DFT results

the gas-phase reaction MoCl4(NMe2) → MoCl3(NMe2) + Cl was studied in PBE0-D3(BJ), where its reactant Mo-Cl distance to the leaving group equals 2.306 angstrom, its total Wiberg-Mayer bond order to the leaving ligand equals 0.83, its relaxed force constant (1/compliance constant) of the scissile bond equals 127 N/m, its Bader charge of the leaving ligand in the reactant equals -0.52 e and its ΔE_elec for dissociation into unrelaxed fragments equals 298 kJ/mol.